Calculated properties

We ran Stillinger-Weber (force field) on Zn4S3Te (space group Cm) (-3% biaxial strain in the (001) plane) and found that its atomic volume is 21.6 Å3/atom. When ScHf3Al12 (space group P4mm) is calculated with PBE, the average DOS within approximately ±0.4 eV of the Fermi level is 0.293 states/eV per atom.